amorphous SiO2 surface with an OH density of 4.1 nm⁻², reaction O-H* + Hf(NEtMe)4 → O-Hf(NEtMe)3* + HNEtMe (Hf(NEtMe)4 = tetrakis(ethylmethylamido)hafnium) at a full inhibitor layer of (dimethylamino)trimethylsilane (bound by SiMe3(NMe2) + H* → SiC3H9* + C2H7N; 2.8 per nm²), less one molecule per cell,, 1.45 nm² supercell, gas pressure 10 Pa / transition-state theory on HSE06-D3(BJ)//r2SCAN+rVV10 (remark: not checked against measurements; from a constrained structure, not a true saddle; one patch of a glass that a learned potential made; the slab has a lower form; with estimated vibrations) / log10 of the site-normalised net rate (s⁻¹) at 150 °C, parallel reactions not considered: -3.5 / log10 of the site-normalised net rate (s⁻¹) at 250 °C, parallel reactions not considered: -4.4 / log10 of the site-normalised net rate (s⁻¹) at 350 °C, parallel reactions not considered: -4.9
β-Si3N4(0001) with 6.0 OH and 6.0 NH per nm², reaction N-H* + HfCl4 → N-HfCl3* + HCl, 1.50 nm² cell, gas at 10 Pa / transition-state theory on optB88-vdW//r2SCAN+rVV10 (remark: r2SCAN+rVV10 missed its lab check on sticking probabilities; a higher saddle may lie on the way; a lower path may exist; includes a surface proton's move; other bonds change too; the slab has a lower form; with estimated vibrations) / log10 of the site-normalised net rate (s⁻¹) at 150 °C, parallel reactions not considered: -17.7 / log10 of the site-normalised net rate (s⁻¹) at 250 °C, parallel reactions not considered: -12.2 / log10 of the site-normalised net rate (s⁻¹) at 350 °C, parallel reactions not considered: -10.0 / log10 of the site-normalised net rate (s⁻¹) at 450 °C, parallel reactions not considered: -8.7
bare W(110), reaction HfCl4 → HfCl3* + Cl* at a full inhibitor layer of trimethoxy(propyl)silane (bound by Si(nPr)(OMe)3 → SiC5H13O2* + CH2O* + ½ H2; 2.0 per nm²), 1.48 nm² cell, gas at 10 Pa / transition-state theory on rev-vdW-DF2//r2SCAN+rVV10 (remark: not checked against measurements; a lower path may exist; from a constrained structure, not a true saddle; the inhibitors move aside, over an unknown barrier; the product can fall back, so it assumes a further step that takes 1 s; the top may be a constrained point on the way into the layer; with estimated vibrations) / log10 of the site-normalised net rate (s⁻¹) at 150 °C, parallel reactions not considered: -6.3 / log10 of the site-normalised net rate (s⁻¹) at 250 °C, parallel reactions not considered: -5.1 / log10 of the site-normalised net rate (s⁻¹) at 350 °C, parallel reactions not considered: -5.3
amorphous TiO2 surface with an OH density of 4.1 nm⁻², reaction [C4H9S]* + Hf(NMe2)4 → NMe2* + [C4H9S]Hf(NMe2)3 (Hf(NMe2)4 = tetrakis(dimethylamido)hafnium) at a full inhibitor layer of butanethiol (bound by BuSH + OH* → C4H9S* + H2O; 2.7 per nm²), less one molecule per cell,, 1.46 nm² supercell, gas pressure 10 Pa / transition-state theory on r2SCAN+rVV10 (remark: not checked against measurements; no saddle was found; one patch of a glass that a learned potential made; the adsorbed product is only the whole precursor, with a bridging ligand; the products lie above the transition state; with estimated vibrations) / log10 of the site-normalised net rate (s⁻¹) at 150 °C, parallel reactions not considered: 1.0 / log10 of the site-normalised net rate (s⁻¹) at 250 °C, parallel reactions not considered: 3.8 / log10 of the site-normalised net rate (s⁻¹) at 350 °C, parallel reactions not considered: 3.7
amorphous Al2O3 surface with an OH density of 7.2 nm⁻², reaction O-H* + AlMe2(OiPr) → O-AlMe(OiPr)* + CH4 (AlMe2(OiPr) = isopropoxodimethylaluminium) at a full inhibitor layer of acetylacetone (enol) (bound by Hacac + OH* → C5H7O2* + H2O; 3.6 per nm²), 1.11 nm² supercell, gas pressure 10 Pa / transition-state theory on ωB97M-V//r2SCAN+rVV10 (remark: not checked against measurements; one patch of a glass that a learned potential made; the slab has a lower form; with estimated vibrations) / log10 of the site-normalised net rate (s⁻¹) at 150 °C, parallel reactions not considered: -7.4 / log10 of the site-normalised net rate (s⁻¹) at 250 °C, parallel reactions not considered: -5.0 / log10 of the site-normalised net rate (s⁻¹) at 350 °C, parallel reactions not considered: -4.9
clean Ru(0001), reaction MoO2Br2 → MoOBr2* + O*, 1.01 nm² supercell, gas pressure 10 Pa / transition-state theory on r2SCAN+rVV10 (remark: this method missed its lab check on sticking probabilities; a higher saddle may lie on the way; a lower path may exist; a structure isn't fully relaxed; other bonds change too; the adsorbed molecule has a nearly broken bond; the product can fall back, so it assumes a further step that takes 1 s; with estimated vibrations) / log10 of the site-normalised net rate (s⁻¹) at 150 °C, parallel reactions not considered: -5.7 / log10 of the site-normalised net rate (s⁻¹) at 250 °C, parallel reactions not considered: -2.4 / log10 of the site-normalised net rate (s⁻¹) at 350 °C, parallel reactions not considered: -1.7 / log10 of the site-normalised net rate (s⁻¹) at 450 °C, parallel reactions not considered: -1.4
clean Mo(110), reaction HfCl4 → HfCl3* + Cl* at a full inhibitor layer of bis(dimethylamino)dimethylsilane (bound by SiMe2(NMe2)2 → SiC6H17N2* + ½ H2; 2.0 per nm²), 1.54 nm² supercell, gas pressure 10 Pa / transition-state theory on r2SCAN+rVV10 (remark: not checked against measurements; from a constrained structure, not a true saddle; the inhibitors move aside, over an unknown barrier; the top may be a constrained point on the way into the layer; with estimated vibrations) / log10 of the site-normalised net rate (s⁻¹) at 150 °C, parallel reactions not considered: -2.2 / log10 of the site-normalised net rate (s⁻¹) at 250 °C, parallel reactions not considered: -1.8 / log10 of the site-normalised net rate (s⁻¹) at 350 °C, parallel reactions not considered: -1.4
amorphous HfO2 surface with an OH density of 6.7 nm⁻², reaction Hf(NMe2)4 → HfC8H24N4(H)* (in which the surface's O-H bond parts, with what it took from the surface in brackets; Hf(NMe2)4 = tetrakis(dimethylamido)hafnium) at a full inhibitor layer of CF3COOH (bound by CF3COOH + OH* → C2O2F3* + H2O; 4.2 per nm²), less one molecule per cell,, 1.19 nm² supercell, gas pressure 10 Pa / transition-state theory on ωB97M-V//r2SCAN+rVV10 (remark: not checked against measurements; from a constrained structure, not a true saddle; one patch of a glass that a learned potential made; the product can fall back, so it assumes a further step that takes 1 s; with estimated vibrations) / log10 of the site-normalised net rate (s⁻¹) at 150 °C, parallel reactions not considered: -6.9 / log10 of the site-normalised net rate (s⁻¹) at 250 °C, parallel reactions not considered: -9.6 / log10 of the site-normalised net rate (s⁻¹) at 350 °C, parallel reactions not considered: -11.4
TiN(111) with a full monolayer of O at the next-layer N lattice sites and 1/3 ML H bonded to O, reaction O-H* + MoOCl4 → O-MoCl4(OH)*, 0.93 nm² supercell, gas pressure 10 Pa / transition-state theory on optB88-vdW//r2SCAN+rVV10 (remark: r2SCAN+rVV10 missed its lab check on sticking probabilities; includes a rearrangement of the surface; the product can fall back, so it assumes a further step that takes 1 s) / log10 of the site-normalised net rate (s⁻¹) at 150 °C, parallel reactions not considered: -4.9 / log10 of the site-normalised net rate (s⁻¹) at 250 °C, parallel reactions not considered: -3.8 / log10 of the site-normalised net rate (s⁻¹) at 350 °C, parallel reactions not considered: -3.2 / log10 of the site-normalised net rate (s⁻¹) at 450 °C, parallel reactions not considered: -4.1
amorphous MoO3 with 4.1 OH/nm² (model of the native oxide on Mo), reaction C2H5O* → C2H4 + OH* at a full inhibitor layer of ethanol (bound by EtOH + OH* → C2H5O* + H2O; 3.4 per nm²), 1.46 nm² surface unit cell / transition-state theory on ωB97M-V//r2SCAN+rVV10 (remark: r2SCAN+rVV10 missed its lab check on layers' densities and losses; from a constrained structure, not a true saddle; one patch of a glass that a learned potential made; the loss may only thin the layer; with estimated vibrations) / log10 of the site-normalised net rate (s⁻¹) at 150 °C, parallel reactions not considered: -8.2 / log10 of the site-normalised net rate (s⁻¹) at 250 °C, parallel reactions not considered: -4.1 / log10 of the site-normalised net rate (s⁻¹) at 350 °C, parallel reactions not considered: -1.3 / log10 of the site-normalised net rate (s⁻¹) at 450 °C, parallel reactions not considered: 0.8
clean Co(0001), reaction MoCl5 → MoCl4* + Cl* at a full inhibitor layer of 3-hexyne (bound by hexyne → C6H9* + ½ H2; 3.4 per nm²), 1.47 nm² supercell, gas pressure 10 Pa / transition-state theory on r2SCAN+rVV10 (remark: not checked against measurements; a product has no bond to the surface, and might desorb; each molecule is taken to wait as the bound ion; from a constrained structure, not a true saddle; the adsorbed precursor is ionized, so this holds only at about one per cell; the product can fall back, so it assumes a further step that takes 1 s; with estimated vibrations) / log10 of the site-normalised net rate (s⁻¹) at 250 °C, parallel reactions not considered: 0.5 / log10 of the site-normalised net rate (s⁻¹) at 400 °C, parallel reactions not considered: -0.3 / log10 of the site-normalised net rate (s⁻¹) at 550 °C, parallel reactions not considered: -2.6
bare Cu(111), reaction [C2H3O2]* + Ru(EtCp)2 → EtCp* + [C2H3O2]Ru(EtCp)* (Ru(EtCp)2 = bis(ethylcyclopentadienyl)ruthenium) at a full inhibitor layer of acetic acid (bound by AcOH → C2H3O2* + ½ H2; 6.7 per nm²), 1.48 nm² cell, gas at 10 Pa / transition-state theory on rev-vdW-DF2//r2SCAN+rVV10 (remark: not checked against measurements; a surface atom is drawn up, over an unknown barrier; from a constrained structure, not a true saddle; the final products' energy is unknown; with estimated vibrations) / log10 of the site-normalised net rate (s⁻¹) at 150 °C, parallel reactions not considered: -48.7 / log10 of the site-normalised net rate (s⁻¹) at 250 °C, parallel reactions not considered: -39.5 / log10 of the site-normalised net rate (s⁻¹) at 350 °C, parallel reactions not considered: -33.2